Computed values

Q: What does DFT (LDA) give for the (010) surface of Ga4P3Sb in Cm (7.9 Å film) (remark: doubtful: it includes the strain energy of another functional's geometry)?
A: The surface energy γ is 0.8 J m⁻².

Task: estimate the hybrid DFT (HSE06) result for the (11-20) surface of Ti2GeN in R-3m (9.0 Å film) (remark: doubtful: it includes the strain energy of another functional's geometry).
Answer: surface energy γ 1.8 J m⁻²

Task: estimate the DFT (LDA) result for an ordered Mg0.5Cd0.5S(1 0 0) slab in Pna2_1 (3.5 Å thick layer) (remark: doubtful: it includes the strain energy of another functional's geometry).
Answer: surface energy γ 0.5 J m⁻²

Task: estimate the hybrid DFT (HSE06) result for an Au2 Rh1 Sc1(1 0 0) slab in I-4m2 (6.1 Å thick layer) (remark: doubtful: it includes the strain energy of another functional's geometry).
Answer: surface energy γ 1.6 J m⁻²

Task: estimate the hybrid DFT (HSE06) result for an Au1 Cl1 Cs1 F2(0 1 0) slab in C2/m (9.8 Å thick layer).
Answer: surface energy γ 0.1 J m⁻²

Task: estimate the vdW-DF-C09 result for a Hf1 O6 Pb1 Sr2(0 1 0) slab in P2_1/c (5.9 Å thick layer) (remark: doubtful: it includes the strain energy of another functional's geometry).
Answer: surface energy γ 1.4 J m⁻²

Q: What does hybrid DFT (HSE06) give for a (10-11) slab of AlB2 (aluminum diboride) in P6/mmm (10.2 Å thick layer) (remark: doubtful: it includes the strain energy of another functional's geometry)?
A: The surface energy γ is 1.6 J m⁻².

Q: What does DFT (r2SCAN) give for a Cl6 Cs1 V1(1 1 0) slab in F-43m (7.1 Å thick layer)?
A: The surface energy γ is 0.1 J m⁻².

Task: estimate the MS-PBEl result for the (110) surface of Ba3Ag4Sn2 in C2/m (8.9 Å film) (remark: doubtful: it includes the strain energy of another functional's geometry).
Answer: surface energy γ 0.7 J m⁻²

Q: What does PBEsol+SOC give for an Al5 Co1(10-10) slab in P-3m1 (12.1 Å thick layer)?
A: The surface energy γ is 1.2 J m⁻².

Q: What does SCAN+rVV10 give for an Al2 W1 Zn1(1 0 0) slab in I-4m2 (9.2 Å thick layer) (remark: doubtful: it includes the strain energy of another functional's geometry)?
A: The surface energy γ is 2.7 J m⁻².

Q: What does HSE12 give for a Ni1 Pt3(1 1 0) slab in Pmmm (8.8 Å thick layer) (remark: doubtful: it includes the strain energy of another functional's geometry)?
A: The surface energy γ is 1.4 J m⁻².

Task: estimate the DFT (r2SCAN) result for a Ca1 La1 S2(1 1 0) slab in P4/mmm (11.5 Å thick layer).
Answer: surface energy γ 0.6 J m⁻²

Q: What does HISS give for a Fe2 Mn1 Ni1(1 0 0) slab in I4/mmm (3.5 Å thick layer) (remark: doubtful: it includes the strain energy of another functional's geometry)?
A: The surface energy γ is 0.8 J m⁻².

Task: estimate the hybrid DFT (HSE06) result for a Br1 Ca4 I1 N2(11-20) slab in R-3m (9.3 Å thick layer).
Answer: surface energy γ 0.7 J m⁻²

Q: What does BLYP give for a (1 1 0) slab of Mg3BN3 (magnesium boron nitride) in P4/mmm (4.4 Å thick layer) (remark: doubtful: it includes the strain energy of another functional's geometry)?
A: The surface energy γ is 0.5 J m⁻².

Task: estimate the PBEsol+D3 result for a Br1 Cs1 O3(11-20) slab in R3m (6.4 Å thick layer) (remark: doubtful: it includes the strain energy of another functional's geometry).
Answer: surface energy γ 0.4 J m⁻²

Task: estimate the DFT (r2SCAN) result for the (10-10) surface of Zn3SeTe2 in P63mc (10.9 Å film).
Answer: surface energy γ 0.3 J m⁻²

Q: What does OFR2 give for the (110) surface of Ag5SF4 in I4/m (11.0 Å film) (remark: doubtful: it includes the strain energy of another functional's geometry)?
A: The surface energy γ is 0.5 J m⁻².

Task: estimate the hybrid DFT (HSE06) result for an ordered Mg0.75Zn0.25O(1 0 0) slab in Imm2 (5.2 Å thick layer).
Answer: surface energy γ 1.2 J m⁻²

Q: What does r2SCAN+rVV10+SOC give for the (100) surface of Hf2AlSi2 in Immm (9.6 Å film)?
A: The surface energy γ is 2.1 J m⁻².

Task: estimate the hybrid DFT (HSE06) result for a Cu2 Si1 Te3(1 0 0) slab in Imm2 (6.3 Å thick layer) (remark: doubtful: it includes the strain energy of another functional's geometry).
Answer: surface energy γ 0.3 J m⁻²

Q: What does hybrid DFT (HSE06) give for the (010) surface of Mo2SiGe3 in Cm (8.2 Å film) (remark: doubtful: it includes the strain energy of another functional's geometry)?
A: The surface energy γ is 2.5 J m⁻².

Task: estimate the DFT (r2SCAN) result for an ordered Mg0.4Cd0.6Te(1 0 0) slab in I-4m2 (4.6 Å thick layer).
Answer: surface energy γ 0.3 J m⁻²

Task: estimate the HISS result for a C1 Mo1 Ti1(11-20) slab in R3m (9.1 Å thick layer) (remark: doubtful: it includes the strain energy of another functional's geometry).
Answer: surface energy γ 3.3 J m⁻²

Task: estimate the DFT (PBEsol) result for a Co1 Cu4 Ni5(1 1 0) slab in P4/mmm (3.5 Å thick layer).
Answer: surface energy γ 2.4 J m⁻²

Q: What does WC give for an antifluorite potassium polonide(1 1 1) slab (9.6 Å thick layer) (remark: doubtful: it includes the strain energy of another functional's geometry)?
A: The surface energy γ is 0.1 J m⁻².

Q: What does r2SCAN+D4 give for an As1 Sr2(1 0 0) slab in I4/mmm (7.1 Å thick layer)?
A: The surface energy γ is 0.6 J m⁻².

Q: What does hybrid DFT (HSE06) give for a Ta4 W3(0 1 0) slab in Cm (8.0 Å thick layer) (remark: doubtful: it includes the strain energy of another functional's geometry)?
A: The surface energy γ is 3.5 J m⁻².

Q: What does DFT (LDA) give for a Mn1 Ni2 Zn1(1 1 0) slab in Fm-3m (8.0 Å thick layer) (remark: doubtful: it includes the strain energy of another functional's geometry)?
A: The surface energy γ is 2.2 J m⁻².

Q: What does MACE-MPA-0 (machine-learned potential) give for the (10-10) surface of Sc6RuP2 in P-62m (12.4 Å film)?
A: The surface energy γ is 1.0 J m⁻².

Task: estimate the DFT (PBEsol) result for a Co1 Pd1(10-10) slab in P-3m1 (6.8 Å thick layer).
Answer: surface energy γ 2.1 J m⁻²